DFT results

compound, symmetry, system, functional, remark, result
[Co(C₄H₅O₆)(H₂O)₄]²⁺(aq), -, "octahedral, singlet, ligand bound by 1 alcohol OH and 1 carboxyl O, protonated at alcohol O, carboxyl O and coordinated alcohol O; ligand, in any protonation state: L-tartrate", ωB97M-V/SMD//B3LYP-D4 with 12 explicit outer waters, -, net intrinsic atomic orbital charge of the outer-sphere water molecules 0.81 e
•Ge(Ge)_3 with added OH near the interface between HfO₂ and Ge(001), -, "0.6 Å into the Ge from interface 2, the lower (001) face of Ge against HfO2", r²SCAN, one site in one model; shallow levels aren't counted; a lower structure may be missing; the passivant also bonds to other atoms; a nearby site is lower; a lower state of another sort isn't counted; its depth differs with its charge, stable defect charge state q from VBM to CBM of Ge 0.00 e
"Ru(0001), with a quarter layer of O in hcp hollows (2×2)", -, "Co atom (bonded to N and 3 C, and to 3 Ru of the surface) of intact adsorbed Co(CO)3(NO), coverage 0.99 per nm²", PBEsol ΔSCF on r2SCAN+rVV10 geometries, "its lab check passed, but had no case like this; its calibration, in a metal, may not carry over; less sure for a transition metal in a compound", "Co 2p3/2 BE (vs. EF, one-point calibration to experiment) 779.87 eV"
wurtzite AlN, -, "O incorporated on the N sublattice adjacent to Sc incorporated on the Al sublattice, charge 0, spin 1/2, about C1 symmetry", DD-PBE0 on HSE06 geometries, -, integrated spin density summed over all Al sites 0.34 electrons; integrated spin density summed over all N sites 0.22 electrons; integrated spin density summed over all O sites 0.07 electrons; integrated spin density summed over all Sc sites 0.37 electrons
iridium grain-boundary diffusion along the CSL Σ5 (210)[001] symmetric tilt boundary in face-centred cubic rhodium, -, -, r²SCAN, this method missed its lab check; may depend on the cell's width, energy barrier for migration along [001] of the pair formed by Ir on a Rh site and a Rh vacancy 1.29 eV
ZrSi2, Cmcm, "Os migration by the interstitial mechanism, axes c < a < b", RPBE on r2SCAN geometries, not checked against measurements, diffusion barrier along [100] 3.59 eV; upper bound on Em for in-plane migration in (010) 3.61 eV; upper bound on the migration barrier for three-dimensional diffusion 5.88 eV; dissolution energy of Os at the rate-limiting saddle point (reference: bulk osmium) 3.38 eV
clean cubic TaN(100) in a distorted geometry, -, "I atom (bonded to Ta of the surface; one of 2 alike) of reacted SiI4 (split into I2Si (on Ta) and 2 × I (on Ta)), coverage 0.65 per nm²", RPBE ΔSCF on r2SCAN+rVV10 geometries, "its lab check passed, but had no case like this; the thin slab distorts; the surface is metastable, as it has a lower form; the slab is probably too thin, so it may be 0.4 eV off; other products may be lower", "I 3d5/2 BE (vs. EF, one-point calibration to experiment) 619.35 eV"
a-SiO₂ surface at a coverage of 4.1 OH/nm², -, "band of the C-C stretch of CH bonded to two C and Hf (the lower in wavenumber of 2 such; one mode per cell) at the reacting site after the step O-H* + O-Hf(C5H5)(NMe2)2* → (O)2Hf(C5H5)(NMe2)* + HNMe2 (earlier: HfCp(NMe2)3 binds at O-H and loses NMe2 as HNMe2), 1.5 nm² cell", r2SCAN+rVV10, "such values missed their lab check in r2SCAN+rVV10; one small patch, and a learned potential made the glass; the product may have lower forms", harmonic frequency 1148 cm⁻¹; vibrational wavenumber in the harmonic approximation with hydrogen exchanged for deuterium 1089 cm⁻¹
amorphous Ga₂O₃, -, "O atom (bonded to 3 Ga at 1.88 to 1.91 Å), defect-free, quenched sample 5", HSE06 on r2SCAN geometries, such values missed their lab check; a learned potential made the glass, ¹⁷O NMR quadrupolar coupling parameter C_Q 4.85 MHz
an O vacancy in amorphous In-Ga-Zn oxide (In:Ga:Zn = 3:2:1), -, mean over samples, HISS + transition-state theory with r2SCAN prefactors, a learned potential made the glass; not checked against measurements, "base-10 logarithm of the defect diffusivity in cm²/s at 100 °C, Fermi energy at the conduction band edge, with trapping at charge 0 -25.2"
monoclinic HfO2, P21/c, "N on O's site next to Zr on Hf's site, charge 0, spin 1/2, on the O site with 3 Hf at a mean 2.08 Å, about C1 symmetry, nucleus: Hf with 6 O at 2.06 to 2.26 Å and 1 N at 2.11 Å, 2.11 Å from the atom with the most spin", PBEsol on HSE06 geometries, this charge is never the stable one, integrated spin magnetization in the atom's Voronoi volume 0.007 electrons
*AlHCl₂ → *AlCl₂ + *H over Co(0001), -, -, harmonic transition-state theory on RPBE//rev-vdW-DF2, "no saddle, as the path falls straight to the products", "log10 of the reverse rate coefficient in s⁻¹ per surface site at 300 °C, for unit coverages of the reacting species 4.8; log10 of the reaction probability per incident gas molecule at 300 °C 0.0"
diffusion of the Mo self-interstitial along the (103)[010] symmetric tilt grain boundary in C11b MoSi2, -, -, r²SCAN, not checked against measurements, "migration energy barrier in the [010] direction 1.58 eV; migration energy barrier in the [3̄01] direction 3.35 eV; lowest-direction migration energy relative to bulk 0.20 eV; migration barrier in the easiest direction minus the bulk's, plus the segregation energy -1.97 eV"
"H/4H-SiC(0001̄) (1 ML, C on-top sites)", -, "band of the C-H stretch of CH bonded to three Si (12 modes per cell), 1.0 nm² cell", r2SCAN+rVV10, not checked against measurements, IR band intensity per simulation cell (electric field along the surface normal) 35 km/mol
bare Ir(111), -, "ordered monolayer of the sulfonic acid C12H26O3S (R-SO3H → RSO3* + ½ H2, R = dodecyl), 5.24 molecules per nm², 1 per cell", optB88-vdW on rev-vdW-DF2 geometries, not checked against measurements; noisy by about 0.05 eV, work function of the unfunctionalized surface 5.77 eV
alpha-Al₂O₃, R3̄c, "C incorporated on the O sublattice adjacent to Ge incorporated on the Al sublattice, charge +1, spin 1, about C1 symmetry, nucleus: Al with 5 O at 1.82 to 2.04 Å and 1 C at 2.11 Å, 2.11 Å from the atom with the most spin", HSE, the isotropic part lacks core polarization, principal ²⁷Al hyperfine coupling of smallest magnitude 11.7 MHz; intermediate-magnitude principal value of the ²⁷Al hyperfine tensor 11.9 MHz; largest-magnitude principal component of A(²⁷Al) 24.8 MHz
decomposition of adsorbed Ni(CH₃N(CH₂)CH₂CH₂N(CH₃)CH₃)Cl₂ into adsorbed NiCl₂ and adsorbed CH₃N(CH₂)CH₂CH₂N(CH₃)CH₃ on the Al-terminated (100) surface of NiAl, -, -, harmonic transition-state theory on optB88-vdW//rev-vdW-DF2, the same calculation in rev-vdW-DF2 missed its lab check on barriers, "log10 k_fwd (s⁻¹) at 200 °C 6.7; log10 k_fwd (s⁻¹) at 300 °C 8.1; log10 k_fwd (s⁻¹) at 400 °C 9.2; log10 of the reverse rate coefficient in s⁻¹ per surface site at 300 °C, for unit coverages of the reacting species 9.8"
tetragonal SrTiO₃, I4/mcm, "Ni incorporated on the Ti sublattice, charge -1, spin 1/2, about C1 symmetry, nucleus: O with 1 Ni at 1.91 Å, 1 Ti at 1.99 Å and 4 Sr at 2.62 to 2.80 Å, 1.91 Å from the atom with the most spin", HSE, some of the distortion may be the host's own, principal component of A(¹⁷O) with the smallest absolute value -3.73 MHz; ¹⁷O principal hyperfine coupling constant (middle by magnitude) -14.4 MHz; largest-magnitude principal value of the ¹⁷O hyperfine tensor -14.5 MHz; A_iso^core(¹⁷O) -4.54 MHz
bare m-ZrO₂(001) surface, -, "ordered monolayer of the thiol C10H5F17S (R-SH → RS* + H*, R = 1H,1H,2H,2H-perfluorodecyl, H* on a surface anion), 1.86 molecules per nm², 1 per cell", r2SCAN+rVV10 on rev-vdW-DF2 geometries, not checked against measurements; the surface may rebuild to a lower form, SAM formation energy per molecule vs the unfunctionalized surface and gas-phase precursor (negative if exothermic) -2.65 eV
Ti₂CN, I4₁/amd, "migration of the Zn_{Ti}–V_{Ti} pair, an ordered alloy", optB86b-vdW on r2SCAN geometries, the same calculation in r2SCAN missed its lab check; diffusion in real samples may be far faster, Q with thermal equilibrium vacancies (relative to bulk Ti) 9.74 eV
surface reaction Si₃H₈_ad → SiH₃SiHSiH₃_ad + H_ad on Si-terminated WSi₂(112) (tetragonal phase) in the presence of 6.4 coadsorbed Br per nm², -, 1.24 nm² cell, rev-vdW-DF2, "this method missed its lab check on clean surfaces' barriers; the layer has a lower arrangement that the search missed; the surface itself rearranges; the layer rearranges into a higher form than its reference, and a lower one may exist", "saddle-point energy with respect to the gaseous reactant 0.60 eV; change in transition-state energy from the clean surface, with both energies relative to the gas 0.83 eV"
O-substituted two-Si-backed N dangling bond in the interface region of Si₂N₂O on Si(001), -, 3.2 Å into the amorphous Si2N2O from interface 2, r²SCAN, one site in one model; shallow levels aren't counted, stable defect charge state q from VBM to CBM of Si 0.00 e
Si, Fd3̄m, "Lomer edge dislocation with an Zr interstitial, Burgers vector 1/2⟨110⟩, line along ⟨110⟩, glide plane (001), core structure: 5/7 ring, one defect per 15.4 Å of line", HSE06 on r2SCAN geometries, "the same calculation in r2SCAN missed its lab check; may be much too strong, as the cell's other dislocations add to the shear; the crystal between the cell's cores is strongly sheared", "dislocation binding energy with the Fermi level at the middle of the band gap, positive if attractive, defect charge +1 in the bulk and 0 at the dislocation core 1.74 eV; binding energy to the dislocation in charge state +1 (positive = attractive) 1.50 eV; binding energy to the dislocation in charge state 0 (positive = attractive) 2.12 eV"
dissociation of adsorbed SiH₃CH₃ into adsorbed CH₃ and SiH₃ on Si-terminated Mo₃Si(110) with 5.9 preadsorbed I atoms per nm², -, 1.35 nm² cell, RPBE//rev-vdW-DF2, "an adsorbed state may be short-lived; the layer rearranges into a higher form than its reference, and a lower one may exist", reverse activation barrier from the separately adsorbed products 0.24 eV
HfSiO4, I41/amd, "Cu on Hf's site, net spin 3 μB at charge 0 and 2 μB at charge -1", HSE, the same atoms are lower as another defect; the spin is unsure; such values missed their lab check, FWHM at 0 K of the luminescence from electron capture by a centre of charge 0 0.61 eV
ordered Hf₀.₅Zr₀.₅O₂, Pc, "W incorporated on the Hf sublattice adjacent to the O vacancy, polar orthorhombic phase, Hf and Zr in alternate (001) planes, charge -1, spin 1/2, on the O site with 1 Hf and 2 Zr at a mean 2.11 Å, about C1 symmetry, nucleus: O with 1 Hf at 2.06 Å, 1 W at 2.06 Å and 1 Zr at 2.26 Å, 2.06 Å from the atom with the most spin", r2SCAN on HSE06 geometries, "this charge is never the stable one; the ground state is unsure; the sign means little, as η is near 1", oxygen-17 quadrupole coupling constant (QCC) -2.93 MHz
"H-adsorbed Ag(111) (θ = 1.2 H/nm², initially adsorbate-free surface)", -, 0.86 nm² cell, r2SCAN+rVV10, -, "mean Bader charge before modification of surface Ag bonded to 1 H of the added atoms -0.02 e; mean net atomic charge (Bader) after modification, surface Ag with 1 added H neighbours 0.07 e; mean Ag–Ag back-bond length before modification, for back bonds that stay intact, surface Ag bonded to 1 of the added H 2.882 Å; mean Ag–Ag back-bond length after modification, intact back bonds of surface Ag bonded to 1 added H 2.901 Å"
the aqueous cleavage of the In-Sb bond of In(OH)2(H2O)-SbH2 (a cluster model of InSb) by HBr, -, "3 further explicit waters, etchant at 1 mol/L, its parts already together, a path on which the metal first binds the new group", PBE0-D3(BJ)/SMD//B3LYP-D4, "this method missed its lab check; the metal has fewer neighbors than in many solids, so may react far more easily than its film; the metal may hold too few waters; ωB97M-V's barriers on metals are below measured ones", ΔG‡ at 25 °C (maximum rise in G from the reactants or any prior minimum) 128.4 kJ/mol; log10 of the Eyring rate constant per bond (s⁻¹) at 25 °C and 1 M preassociated etchant -9.7
a-InGaO (In:Ga = 2:1), -, "O atom (bonded to 1 In and 2 Ga; to 2 In and 2 Ga without the defect; 2.74 Å from the defect) at interstitial H (charge -1; as H on metal; nearest metals Ga at 1.6 Å, In at 2.1 Å, In at 2.6 Å, In at 3.2 Å and In at 3.5 Å)", r²SCAN, "such values missed their lab check; a learned potential made the glass; usually not the lowest form at this charge; the sign means little, as η is near 1", ¹⁷O NMR quadrupolar coupling parameter C_Q 4.13 MHz; EFG tensor asymmetry 0.98
near-interfacial P_Si defect with H incorporated in HfO₂-on-Si(001), -, "8.5 Å into the Si from interface 1, the upper (001) face of Si against HfO2", TASK, one site in one model; one charge is only metastable; the passivant doesn't stay bonded at the defect; the same calculation in HSE06 missed its lab check, energy of the +1/0 charge transition level above the valence-band maximum of silicon -0.03 eV
tin cluster (n = 6) on a bare ZrN(100) substrate, -, lowest flat-lying form, r2SCAN+rVV10, the flat form isn't level, "minimum Sn-Sn interatomic distance in the cluster 2.86 Å; nearest-neighbor distance to a surface N atom 2.33 Å; sum of the Bader charges of the cluster atoms -1.63 e; net Hirshfeld spin moment of the cluster 0.0 Bohr magnetons; E_adh (vs. isolated cluster at its as-adsorbed geometry, positive if bound) 11.33 eV"
aqueous-phase scission of the aluminum–phosphorus bond in Al(OH)₂(H₂O)-PH₂ (a molecular model for AlP) by HBr, -, "3 further explicit waters, etchant at 1 mol/L, its parts already together, a path on which the metal first binds the new group", PBE0-D3(BJ)/SMD//B3LYP-D4, "this method missed its lab check; in ωB97M-V/SMD it lies below a neighboring minimum, so is no barrier from that side; includes the metal's uptake of water; the metal may hold too few waters", Gibbs free energy of TS3 (Al-P bond cleavage) relative to the separated reactants at 25 °C -52.2 kJ/mol